Formula	Space group	System	Method	Remark	Result
W-on-Ni substitutional defect at a CsCl-type NiAl Σ5 (310)[001] symmetric tilt CSL boundary	-	1.29 solute atoms per nm²	PBEsol + Landauer transport	the same calculation in r2SCAN missed its lab check on pure metals' clean boundaries; may not be converged	solute-induced increase in specific grain boundary resistance 0.314 fΩ m²; area-normalized resistance 0.870 fΩ m²; mean electron reflection probability 46.7 %; Landauer conductance per unit area 0.5366 ×10¹⁵ S/m²
third intermediate in the aqueous cleavage of the Si-N bond of Si(CH3)(NH2)2-NHSiH3 (a cluster model of SiCN) by acid hydrolysis with H3O⁺	-	3 further explicit waters, etchant at 1 mol/L, associative path; at this point: adduct	B3LYP-D4/C-PCM	-	Si–N distance to the leaving group 2.052 Å; Si-O bond length (entering group) 1.659 Å; angle θ between the newly formed bond and the bond to the leaving group (LG) 85 degrees
one Si atom on free-standing graphene with a divacancy	-	-	HSE06-D3(BJ) on r²SCAN+rVV10 geometries	r2SCAN+rVV10 missed the one such barrier measured; a trap on the path costs more to leave; only between two bound sites, not for getting free; partly strain, at r2SCAN+rVV10's lattice constant	through-sheet diffusion barrier measured from the landing position 0.40 eV
alpha-quartz SiO₂	P3₂21	missing oxygen atom next to a tin dopant on a silicon site (VO–SnSi), net spin 1 μB at charge +1 and 0 μB at charge 0	DD-r²SCAN	one charge is never the lowest (negative U); such values missed their lab check	ΔE_rel at q = +1, initial geometry q = 0 2.48 eV; ΔE_rel at q = 0, initial geometry q = +1 2.57 eV
vacuum-separated Hf₀.₅Zr₀.₅O₂ (111) slab containing 3 cation planes and constructed from the non-centrosymmetric orthorhombic structure (space group Pca2_1)	-	polar axis c, Hf and Zr in alternate planes, with 4 H2O taken up on each face per 45 Å² cell	r²SCAN+rVV10	not checked against measurements	average metal–oxygen bond distance for O bonded to 3 cations at the negatively poled surface 2.11 Å; mean Bader charge qB of oxygen with 3 cation neighbours at the negatively polarised face -1.31 e; average metal–oxygen bond distance for O bonded to 4 cations at the negatively poled surface 2.18 Å; mean Bader charge qB of oxygen with 4 cation neighbours at the negatively polarised face -1.34 e; mean metal–OH distance for OH bonded to 1 metal atom at the negative polar face 2.09 Å; average Bader charge of OH coordinated to 1 cation on the negatively polarized surface -0.67 e
amorphous In-Ga-Zn oxide (In:Ga:Zn = 1:3:6)	-	O atom (bonded to 2 Ga and 1 Zn; 3.92 Å from the defect) at interstitial H (charge +1; as a hydroxyl; nearest metals Zn at 2.4 Å, Ga at 2.4 Å, Ga at 2.5 Å, Ga at 2.5 Å and Zn at 2.6 Å)	r²SCAN	such values missed their lab check; a learned potential made the glass; includes a lasting rearrangement of the glass	¹⁷O quadrupole coupling constant (C_Q) 5.07 MHz; EFG asymmetry parameter η 0.58
clean C54-TiSi₂(001)	-	N atom (bonded to 2 C and Hf, and to Ti of the surface; one of 2 alike) of intact adsorbed Hf(NMe2)4, coverage 0.64 per nm²	PBEsol ΔSCF on r²SCAN+rVV10 geometries	not checked against measurements; the thin slab distorts; the surface is metastable, as it has a lower form	N 1s core-level shift relative to N bonded to 2 C and Hf in gas-phase Hf(NMe2)4 (adsorbate-free surface's work function added) -0.81 eV
non-crystalline In–Ga–Zn oxide with [In]:[Ga]:[Zn] = 2:2:1	-	O atom (bonded to 2 In and 2 Ga; 2.82 Å from the defect) at interstitial H (charge -1; as a hydroxyl; nearest metals Ga at 2.3 Å, In at 2.5 Å, In at 2.7 Å, In at 2.9 Å and Zn at 3.2 Å)	HSE06 on r²SCAN geometries	such values missed their lab check; a learned potential made the glass; metals trap two of the electrons, and in HSE06 such forms are almost never as stable as charge +1	¹⁷O quadrupole coupling constant (C_Q) -2.52 MHz
gaseous SiMe2I2	-	name: diiododimethylsilane	B2GP-PLYP-D3(BJ)//ωB97X-D3(BJ)	not checked against measurements	vertical IP 9.07 eV; first adiabatic ionization energy (cation relaxes to a rearranged structure) 8.75 eV; EA (adiabatic) 0.70 eV; E(neutral) − E(anion) at the anion's equilibrium geometry 2.12 eV
C₂H₆ on Mo(110)	-	-	rev-vdW-DF2	this method missed its lab check	adsorption energy (negative values indicate binding) -0.25 eV; formation energy (reference species: CH₄(g), H₂(g)) 0.46 eV
bixbyite Y₂O₃	-	fluorine dopant on an oxygen site (FO)	DD-RSH-CAM	a lower state may be missing; this method missed its lab check on levels	ZPL for capture of a valence-band hole (initial charge state 0) 6.11 eV; relaxation energy E_rel (hole capture, initial charge 0) 1.36 eV; average vibrational quantum for hole capture by a center of charge 0 52 meV; Huang–Rhys factor S (lower bound, hole capture, q = 0) 26.2; classical barrier for nonradiative hole capture in charge state 0 4.13 eV; photoluminescence peak energy for radiative recombination of a valence-band hole with the defect in charge state 0 4.75 eV
GaSb-I	-	carbon dopant on a gallium site (CGa), charge +1	HSE	-	onsite force constant Φii of the carbon atom along any direction 9.9 eV/Å²
wurtzite AlN	P6₃mc	ruthenium dopant on an aluminum site (RuAl), net spin 1 μB at charge +2 and 0 μB at charge +1	HSE	-	E(+2/+1) - E_VBM 0.85 eV; E_CBM - E(+2/+1) 4.75 eV
single gold adatom on the clean tantalum-terminated (0001) surface of θ-TaN	-	-	r²SCAN+rVV10	this method missed its lab check on barriers; the slab's magnetism may be an artefact	lowest hopping diffusion barrier 0.317 eV
gaseous WSCl3⁺	-	singlet, cation of: trichlorosulfidotungsten	ωB97X-D3(BJ)	-	internuclear separation R(W–S) 2.052 Å; distance between the central W atom and a coordinating Cl atom 2.180 Å; angle Cl-W-Cl 111 degrees; chlorine–tungsten–sulfur angle 107 degrees
MeOH adsorbed on amorphous HfO2 with 6.7 OH per nm²	-	coverage 0.84 per nm², intact	HSE06-D3//r²SCAN+rVV10	not checked against measurements; one small patch, and a learned potential made the glass	E_ads (negative for stable adsorption) -1.05 eV
5-layer stack of MoS2 in AbA BcB CaC AcA BaB stacking	-	sites lettered from the bottom, anions in capitals	rev-vdW-DF2 with spin-orbit coupling	not checked against measurements	energy of the conduction band bottom at 0.53 of the Γ-to-K line with the top-side vacuum level set to zero -4.572 eV; fraction of the CBM state localized on layer 1 from the bottom 27 %; fraction of the CBM state localized on layer 2 from the bottom 36 %; fraction of the CBM state localized on layer 3 from the bottom 24 %; fraction of the CBM state localized on layer 4 from the bottom 10 %; fraction of the CBM state localized on layer 5 from the bottom 3 %
bare Ru(0001)	-	Cl atom (bonded to 3 Ru of the surface; one of 3 alike) of the adsorbed product of the step TiCl2* → TiCl* + Cl* (earlier: TiCl4 dissociates at its bond to Cl, then the fragment gives Cl to the face), coverage 0.99 per nm²	RPBE ΔSCF on r²SCAN+rVV10 geometries	not checked against measurements; the product may have lower forms	Cl 2p3/2 core-level shift (CLS) from Cl bound to Ti in gas-phase TiCl₄ after conversion to the vacuum scale by adding the adsorbate-free surface's work function -2.11 eV
reaction Rh(cyclo[CH2CH2CHCHCH2CHCHCH])(Cp)* → Rh(Cp)* + cyclo[CH2CH2CHCHCH2CHCHCH]* on Rh(211)	-	-	rev-vdW-DF2	the barrier may be far too high, as the path may not begin at the reactant's lowest pose	d(Rh–C) at the transition state for the bond being cleaved 2.90 Å; magnitude of the imaginary frequency at the transition state in the rigid-slab approximation 98 cm⁻¹; net Bader charge of the adsorbate at the transition state -0.31 e; zero-point energy correction to the forward activation energy -0.06 eV
free pair of neutral iron and lanthanum atoms	-	lowest electronic state found, relative to the separate atoms	scalar-relativistic PBE0	not checked against measurements	potential energy of interaction with the atoms 0.3 Å apart 8938.8 eV; potential energy of interaction with the atoms 0.35 Å apart 5998.8 eV; potential energy of interaction with the atoms 0.4 Å apart 4198.2 eV; potential energy of interaction with the atoms 0.45 Å apart 2968.9 eV; potential energy of interaction with the atoms 0.5 Å apart 2111.7 eV; potential energy of interaction with the atoms 0.6 Å apart 1138.9 eV
β-Si₃N₄(0001) with 6.0 NH₂/nm² and 6.0 NH/nm²	-	band of the symmetric N-H stretch of weakly hydrogen-bonded NH2 bonded to Si (2 modes per cell) at the reacting site after the step N-H* + Si(nPr)Cl3 → N-Si(nPr)Cl2* + HCl, 1.5 nm² cell	r²SCAN+rVV10	such values missed their lab check in r2SCAN+rVV10; the product may have lower forms	ω_harm (intensity-weighted mean) 3503 cm⁻¹; harmonic frequency with H replaced by D 2532 cm⁻¹
O-site N in amorphous In-Zn mixed oxide ([In]:[Zn] = 1:1)	-	at an O site originally bonded to Zn at 1.93 Å, In at 2.11 Å, In at 2.13 Å, In at 2.62 Å	HSE	a learned potential made the glass; not checked against measurements, and a related check on crystals missed; the RPA puts such levels lower in energy; one site in one model	E_CBM - E(+1/-1) 0.61 eV
dissociation of adsorbed CH₃C into adsorbed CH₂C and H on Mo/N-terminated β-Mo₂N(001)	-	-	RPBE//rev-vdW-DF2	-	reaction barrier measured from the adsorbed reactant 0.39 eV
amorphous GaZnO_x (Ga/Zn = 5/1)	-	Zn atom (neighbours O at 1.96, 1.97, 2.01 and 2.16 Å; nearest metal Zn at 2.86 Å; 5.07 Å from the defect) at an O vacancy holding two H (charge +1; as one H on metal and a hydroxyl; the missing O was bonded to 3 Ga; nearest metals Ga at 1.8 Å, Ga at 1.9 Å, Ga at 2.3 Å, Zn at 2.8 Å and Ga at 3.0 Å)	r²SCAN	not checked against measurements; a learned potential made the glass; the isotropic part lacks core polarization; this form is never the stable one in HSE06	⁶⁷Zn Fermi contact coupling constant 19.9 MHz; smallest-magnitude principal component of the zinc-67 hyperfine interaction 19.3 MHz; principal ⁶⁷Zn hyperfine coupling constant of intermediate magnitude 19.5 MHz; principal ⁶⁷Zn hyperfine coupling constant of largest magnitude 21.0 MHz